DFT results

Compound	Space group	Case	Method	Remark	Result
CuSiSO2	Pmc21	-	HSE06+D3(BJ)	doubtful	calculated band gap 0.65 eV
HfTiNbGe	P4mm	-	PBEsol	-	formation energy -0.40 eV per atom
BaAl2AgSi	I4mm	-	SOGGA	-	calculated band gap 0.00 eV
lithium gallium ditelluride (LiGaTe2)	R-3m	-	HSE06	-	elastic constant C44 14.08 GPa
Pt2AuAg3	P4/mmm	at 3 GPa	r2SCAN	-	density of states within about 0.2 eV of the Fermi level 0.378 states/eV per atom
Rh2CoAl3	P-3m1	-	PBEsol	without LO-TO splitting	highest zone-center phonon frequency 350 cm⁻¹
ZnPb3S3Se	R3m	-	sX-LDA	-	calculated smallest direct gap 0.638 eV
Ta3W2Nb	P4/mmm	-	SevenNet-l3i5 (machine-learned potential)	-	formation energy -0.11 eV per atom
HfCo2In	Fm-3m	-	HSE06	doubtful	lowest optical phonon at the zone centre (negative if imaginary) 153.1 cm⁻¹
CsCu2BiCl6	R-3	uniaxial strain ε = -2% along [0001]	r2SCAN	-	energy relative to the unstrained cell 0.242 meV/atom; uniaxial stress, positive in tension -0.101 GPa
Mg2ScAg	P4mm	-	PBEsol	-	elastic Debye temperature 312.7 K
Sr2Ag	Pnnm	at a pressure of 4 GPa	AM05	-	density of states within about 0.2 eV of the Fermi level 0.732 states/eV per atom
ordered K1.5Rb0.5GeAs2	Cm	+2% strain along [100], no Poisson relaxation	PBEsol	doubtful	static dielectric constant 12.6
NaLaSnO4	P4/nmm	-	PBEsol	-	lowest optical phonon at the zone centre (negative if imaginary) -39.83 cm⁻¹; mean electronic relative permittivity 4.168; long-wavelength refractive index (mean over directions) 2.042; birefringence (extraordinary less ordinary index) -0.030
MoSiC2	Pmn21	-	MACE-MPA-0 (machine-learned potential)	doubtful: the cell is unstable against strain in DFT	bulk modulus 152 GPa
L12 AuAg3	-	-	r2SCAN	-	calculated band gap 0.00 eV